ligand swap between CpMo(CO)2(C3H5) and SiCl₄ in the gas phase, forming CpMo(CO)2Cl + SiCl₃CH₂CHCH₂ by transition-state theory with Eckart tunneling on ωB97M-V//ωB97X-D3(BJ) (remark: not checked against measurements; part of the path wasn't followed, so the barrier may be higher) => base-10 logarithm of the high-pressure-limit probability of reaction per collision at 100 °C -28.6, base-10 logarithm of the high-pressure-limit probability of reaction per collision at 200 °C -23.9, base-10 logarithm of the high-pressure-limit probability of reaction per collision at 300 °C -20.8, base-10 logarithm of the high-pressure-limit probability of reaction per collision at 400 °C -18.6
an extra Be atom in amorphous Ta50Si20N30, relaxed from the largest voids, mean over sites by r2SCAN meta-GGA (remark: a learned potential made the glass) => magnetic moment of Be at its equilibrium site 0 μB, nearest-neighbor distance of Be in the relaxed structure 1.79 Å
non-crystalline TiSi₂O₆, reaction Si-O + H2O → Si-OH + H-O of one molecule with one Si-O bond, at one Si–O–Ti linkage of 140° chosen for a low-energy product, scissile bond 1.64 Å, 4 O around the attacked Si, 1 Si and 1 Ti around the leaving O by rev-vdW-DF2 on r2SCAN+rVV10 geometries (remark: barely checked against measurements; a learned potential made the glass; other bonds change too; probably about 0.2 eV too low, to judge by coupled cluster on molecules; the search is unsure in glasses with a metal; includes the molecule's move from another atom, where it may react more easily) => energy barrier relative to the most stable pre-reaction complex at the bond 1.17 eV
bare (111)-oriented palladium surface, ordered monolayer of the amine C8H19N (R-NH2 → RNH2*, R = octyl), molecular coverage 4.36 nm⁻², 2 per periodic cell by optB88-vdW on rev-vdW-DF2 geometries (remark: not checked against measurements; r2SCAN+rVV10's magnetism here may be an artefact) => average reaction energy per adsorbate (uncoated surface and gas as reference, negative = favourable) -1.75 eV
interstitial O near the orthorhombic Hf₀.₅Zr₀.₅O₂(100)/amorphous SiO₂ interface, d = 0.5 Å into a-SiO₂ (interface 2), coordination 1 O + 1 Zr for charge 0 and 1 Hf + 1 Si + 1 Zr for charge -2 by r2SCAN meta-GGA (remark: one site in one model; the defect moves or rebonds away from this site; the same calculation in HSE06 missed its lab check) => Hubbard U of the defect level, U_eff, with q = -1 as the middle charge state 0.05 eV
cubic BN (#216), Be substitutional on B next to a H interstitial, charge 0, atom: N with 1 H at 1.02 Å and 3 B at 1.56 to 1.57 Å, 1.0 Å from the defect by r2SCAN meta-GGA => ground-state partial charge on nitrogen from Bader analysis -1.90 e, defect-induced change in the Bader charge on nitrogen 0.29 e
bare Pt(111), C atom (in C11H10Co2O5; bonded to 2 C and 2 Co) of the adsorbed product of the step CCTBA → CO* + C11H10Co2O5* (CCTBA dissociates at its Co-C bond), coverage 0.94 per nm² by r2SCAN ΔSCF on r2SCAN+rVV10 geometries (remark: not checked against measurements; the program warned about the relaxation's electronic state; the product may have lower forms) => core-level C 1s binding-energy shift (relative to C bonded to 2 C and 2 Co in gaseous CCTBA, after adding the adsorbate-free surface's work function) -1.23 eV, initial-state part of the C 1s shift (relative to C bonded to 2 C and 2 Co in gaseous CCTBA, after adding the adsorbate-free surface's work function) 0.97 eV, final-state (screening) part of the C 1s shift (relative to C bonded to 2 C and 2 Co in gaseous CCTBA, after adding the adsorbate-free surface's work function) -2.20 eV
a 5-atom Zn cluster on α-cristobalite SiO2(101) with 2.4 OSiMe3 and 2.4 OH per nm², lowest form found, unreacted with the surface by GGA-PBEsol (remark: the same calculation in r2SCAN+rVV10 missed its lab check; an atom lies within the surface) => formation energy per metal atom (reference: bulk metal) 1.16 eV, energy released per atom on forming the adsorbed cluster from free gas-phase atoms (positive if exothermic) 0.42 eV, fragmentation energy, N → 3 + 2 atoms, both fragments adsorbed 1.05 eV
amorphous In-Ga-Zn-O (In:Ga:Zn = 1:2:1), Ga atom (bonded to 4 O; 2.45 Å from the defect) at interstitial H (charge +1; as a hydroxyl; nearest metals Ga at 2.4 Å, Ga at 2.5 Å, In at 2.6 Å, Ga at 2.7 Å and In at 3.0 Å) by HSE06 on r2SCAN geometries (remark: such values missed their lab check; a learned potential made the glass) => nuclear quadrupole coupling constant C_Q of ⁷¹Ga 31.7 MHz
(2×2)-O/Ru(0001), 0.25 ML in hcp hollow sites, band of the symmetric Ru-O stretch of O bonded to Hf and two Ru (one mode per cell) at the reacting site after the step HfCl4 → HfCl3* + Cl*, 1.0 nm² supercell by r2SCAN+rVV10 (remark: such values missed their lab check in r2SCAN+rVV10; the product may have lower forms) => ω_harm 384 1/cm
zircon-type HfO₄Si, P substitutional on Si next to a Ti substitutional on Hf, charge -1, spin 1, about Cs symmetry, nucleus: O with 1 Si at 1.60 Å, 1 Hf at 2.16 Å and 1 Ti at 2.19 Å, 2.19 Å from the atom with the most spin, mean of 2 alike by r2SCAN on HSE06 geometries (remark: in a test radical the isotropic part was over 25% off the all-electron value) => ¹⁷O hyperfine coupling (Axx + Ayy + Azz)/3 1.23 MHz, anisotropic ¹⁷O hyperfine coupling constant b (A∥ = a + 2b) 0.42 MHz
the reaction chd* → cyclo[CH2CHCHCHCHCH]* + H* on Mo(110) precovered with 2.3 acac per nm², 1.75 nm² cell, acac: acetylacetonate, chd: 1,3-cyclohexadiene by r2SCAN+rVV10//rev-vdW-DF2 (remark: the same calculation in rev-vdW-DF2 missed its lab check on clean surfaces' barriers; the layer has a lower arrangement that the search missed) => ETS − EIS, with the adsorbed reactant as initial state 0.34 eV
wurtzite ZnO doped with Ce (2.08% of cation sites), charge-compensated by cation vacancies (2.08% of cation sites), zero stress, single Zn₄₆CeO₄₈ SQS, homogeneous polarization switching via the nonpolar h-BN-like phase by r2SCAN meta-GGA (remark: the same calculation in r2SCAN+rVV10 missed its lab check; real films switch at far lower fields) => intrinsic coercive field from the maximum slope of the switching path, forward 17.9 MV/cm, intrinsic coercive field from the maximum slope of the switching path, backward 17.9 MV/cm
elementary step SiClOCH(CH₃)₂* → SiOCH(CH₃)₂* + Cl* at the Si/Ti-terminated (0001) surface of Ti₅Si₃ by harmonic transition-state theory on RPBE//rev-vdW-DF2 (remark: the program warned about an electronic state; the barrier may be far too high, as the top wasn't joined to the reactant; no saddle, as the path falls straight to the products) => log10(k1/s⁻¹), forward step, T = 200 °C 4.7, log10(k1/s⁻¹), forward step, T = 300 °C 6.2, log10(k1/s⁻¹), forward step, T = 400 °C 7.2, log10 of the site-normalized backward rate constant in s⁻¹ at unit coverages, 300 °C 0.0
hexagonal Hf (#194), vacancy-assisted Mo migration, substitutional on the Hf site, paired with V_Hf by optB86b-vdW on r2SCAN geometries (remark: not checked against measurements) => migration barrier within the (001) plane 0.61 eV, upper bound on the migration barrier for three-dimensional diffusion 0.68 eV, highest saddle-point energy for solute jumps, relative to the most stable solute–vacancy pair 0.61 eV, binding energy of the solute–vacancy pair (positive values mean binding) 0.12 eV
diamond-cubic Ge, substitutional S next to a F interstitial, at the measured lattice, charge +1, atom: S with 4 Ge at 2.45 to 3.00 Å, part of the defect by r2SCAN meta-GGA => ground-state partial charge on sulfur from Bader analysis -0.77 e
shorted capacitor of wurtzite Al0.67Sc0.33N (0001) on Pt(111) and under Zr-ended ZrN(111), 8 cation planes thick, ordered alloy with zigzag chains of the rarer cation, fcc Pt and rock-salt ZrN strained to fit the film, abrupt single-domain model, polarized away from the top interface by r2SCAN+rVV10 (remark: not checked against measurements) => mid-film out-of-plane polarization as a fraction of the bulk value 106 %
a-InGaO (In:Ga = 1:2), Ga atom (bonded to 5 O; 2.99 Å from the defect) at an O vacancy (charge +2; the missing O was bonded to 1 In and 2 Ga; nearest metals Ga at 1.7 Å, Ga at 2.0 Å, In at 2.5 Å, Ga at 3.0 Å and Ga at 3.0 Å) by r2SCAN meta-GGA (remark: such values missed their lab check; a learned potential made the glass) => nuclear quadrupole coupling constant C_Q of ⁷¹Ga 8.5 MHz, quadrupolar asymmetry parameter ηQ 0.48
a-InZnO (In:Zn = 1:2), In atom (neighbours O at 2.08, 2.09, 2.22 and 2.27 Å; nearest metal Zn at 2.97 Å; 1.92 Å from the defect) with the most spin in its sphere at an O vacancy with one H 3.9 Å away (charge 0; as H on metal; the missing O was bonded to 1 In and 3 Zn; the metals nearest to the vacant site are In at 1.9 Å, Zn at 1.9 Å, In at 2.4 Å, In at 2.6 Å and Zn at 3.2 Å) by HSE06 on r2SCAN geometries (remark: a learned potential made the glass; it may ionize in a larger cell; this form is never the stable one in HSE06) => local s spin magnetization inside the PAW sphere 0.071 electrons, p contribution to the atom's net spin in its projector augmented-wave (PAW) sphere 0.044 electrons, atomic d spin population ρd within the PAW radius 0.008 electrons
the product complex of the gas-phase ligand exchange Ni(Me-amd)2 + AlH3 → NiH(Me-amd) + AlH2(Me-amd), singlet; Me-amd: N,N'-dimethylacetamidinate by ωB97X-D3(BJ) (remark: spin-contaminated) => interatomic distance R(Ni-N) for the bond cleaved during the reaction 1.88 Å, Mayer bond order of the Ni–N bond broken in the reaction 0.59, interatomic distance R(Al-H) for the bond cleaved during the reaction 3.92 Å, Mayer bond order of the Al–H bond broken in the reaction 0.00, separation of the nickel and hydrogen atoms between which the reaction forms a bond 1.46 Å, nickel-hydrogen bond order from Mayer analysis for the bond that the reaction forms 1.00
fluorinated monoclinic HfO₂(001) with 7.6 bridging F per nm², recoil ejection of O from the surface, one trajectory, O atom with 2 O-Hf bonds to the surface, 0.21 Å down from the highest atom, given 16.74 eV at 50° from the outward surface normal, random unshadowed azimuth, cell area 1.06 nm², T = 0 K by r2SCAN molecular dynamics => rise in potential energy 5.84 fs into the simulation 2.17 eV, rise in potential energy 12.24 fs into the simulation 4.87 eV, rise in potential energy 20.28 fs into the simulation 7.14 eV, rise in potential energy 32.16 fs into the simulation 9.20 eV, rise in potential energy 47.57 fs into the simulation 10.25 eV, rise in potential energy 63.66 fs into the simulation 10.37 eV
wurtzite GaN (P63mc), In on Ga's site next to interstitial F, charge 0, spin 1/2, about C1 symmetry, nucleus: Ga with 4 N at 1.90 to 1.93 Å, 1.9 Å from the atom with the most spin by HSE06 hybrid DFT (remark: this charge is never the stable one; the isotropic part lacks core polarization) => ⁶⁹Ga principal hyperfine coupling constant (smallest in magnitude) -103 MHz, middle principal value of A(⁶⁹Ga) by magnitude -107 MHz, gallium-69 hyperfine parameter along the principal axis of strongest coupling -110 MHz
molybdenite (MoS₂) (#194), F substitutional on S next to a P substitutional on S, 2H polytype, at the measured lattice, charge 0, atom: Mo with 1 F at 2.23 Å, 4 S at 2.37 to 2.40 Å and 1 P at 2.41 Å, 2.2 Å from the defect by r2SCAN meta-GGA => ground-state partial charge on molybdenum from Bader analysis 1.21 e, defect-induced change in the Bader charge on molybdenum -0.05 e
CH₃C(O)₂CHC(C)O(ads) → CH₃C(O)₂CHCO(ads) + C(ads) on Ir(100) by optB88-vdW//rev-vdW-DF2 (remark: the same calculation in rev-vdW-DF2 missed its lab check) => ETS − EIS, with the adsorbed reactant as initial state 1.03 eV
amorphous HfO2 on amorphous InGaZn4O7, Zn vacancy with added H (charge +2; spin moment 1 μB; 2.5 Å into the amorphous InGaZn4O7 from the interface; nearest its centre are O at 1.4 Å, Ga at 1.4 Å and O at 1.9 Å) in a stack by PBEsol on HSE06 geometries (remark: atoms' shifts narrowly missed their lab check; one small model of the interface; includes a wider rearrangement of the stack; atoms move off their sites; the passivant doesn't stay bonded at the defect) => initial-state O 1s binding energy shift due to the defect, for a single atom 2.6 Å from the defect centre -0.08 eV, initial-state O 1s binding energy shift due to the defect, for a single atom 2.8 Å from the defect centre -0.20 eV, initial-state O 1s binding energy shift due to the defect, for a single atom 3.0 Å from the defect centre 2.95 eV, initial-state In 3d binding energy shift due to the defect, for a single atom 3.3 Å from the defect centre 0.23 eV, initial-state Zn 2p binding energy shift due to the defect, for a single atom 3.5 Å from the defect centre -0.24 eV, initial-state O 1s binding energy shift due to the defect, for a single atom 3.9 Å from the defect centre 0.36 eV
hydroxyl-terminated α-Al₂O₃(0001) at a bridging OH coverage of 15.3 nm⁻², Si atom (in a molecule with no bond to the surface; bonded to N and 3 C; one of 2 alike) of intact adsorbed SiMe3(NHSiMe3), θ = 0.73 nm⁻² by PBEsol ΔSCF on r2SCAN+rVV10 geometries (remark: not checked against measurements) => Si 2p3/2 binding energy shift referenced to Si bonded to N and 3 C in gaseous SiMe3(NHSiMe3) -1.00 eV
(0001)-oriented β-Si₃N₄ with 6.0 NH₂ and 6.0 NH surface species per nm², band of the symmetric N-H stretch of NH2 bonded to Hf (the higher in wavenumber of 2 such; one mode per cell) at the reacting site after the step N-HfCl2(NH2)* + NH3 → N-HfCl(NH2)2* + HCl (earlier: HfCl4 binds at N-H and loses Cl as HCl, then NH3 replaces the grafted group's Cl with NH2, releasing HCl), 1.5 nm² supercell by r2SCAN+rVV10 (remark: the product may have lower forms) => average length of the bonds undergoing the stretching vibration 1.012 Å, axial component of the bond's Cartesian interatomic force constant 41.7 eV/Å²
interstitial H in amorphous In-Sn-Zn oxide (In:Sn:Zn = 3:1:2), 145-atom sample no. 5 by r2SCAN meta-GGA (remark: a learned potential made the glass; the activation energy is too high, to judge by measurements on In-Ga-Zn oxides) => effective long-range hopping barrier with the deepest site as energy zero, charge +1 1.24 eV
gaseous Nb(OH)4Cl by ωB97X-D3(BJ) => electric dipole moment 1.23 D
single In atom adsorbed on W(211) by transition-state theory on r2SCAN+rVV10 with PBEsol's prefactor (remark: this method missed its lab check on barriers; the slab's magnetism may be an artefact) => single-path hopping rate in the second most favorable direction at 25 °C 2.2e-09 s⁻¹, single-path hopping rate in the second most favorable direction at 100 °C 4.1e-05 s⁻¹, single-path hopping rate in the second most favorable direction at 250 °C 3.1 s⁻¹, single-path hopping rate in the second most favorable direction at 400 °C 1600 s⁻¹
a-InZnO (In:Zn = 5:1), In atom (bonded to 6 O; 3.91 Å from the defect) at an O vacancy holding one H (charge -1; as H on metal; the missing O was bonded to 3 In; nearest metals In at 1.8 Å, In at 2.1 Å, In at 2.4 Å, In at 3.4 Å and In at 3.6 Å) by r2SCAN meta-GGA (remark: not checked against measurements; a learned potential made the glass; it may ionize in a larger cell; metals trap two of the electrons, and in HSE06 such forms are almost never as stable as charge +1; without the cell's charged background, about 0.2 eV higher per unit of positive charge; with the core hole its sign may differ) => In 1s binding energy shift in the initial-state approximation, relative to the In mean in the pristine film -0.39 eV, initial-state ΔBE(In 1s) vs. the same atom without the defect -0.28 eV
scission of the Si-N bond of Si(OH)₃-NHSiH₃ (a Si3N4 model cluster) by OH⁻ in aqueous solution, 1 further explicit water, etchant at 1 mol/L, associative path by r2SCAN-D4/SMD//B3LYP-D4 (remark: this method missed its lab check; the change with temperature is unreliable; with so few waters the barrier may be far off; ωB97M-V's Si-N barriers are far below those from measured etch rates) => log₁₀(k_TST/s⁻¹) per bond (80 °C, [etchant] = 1 M) 5.1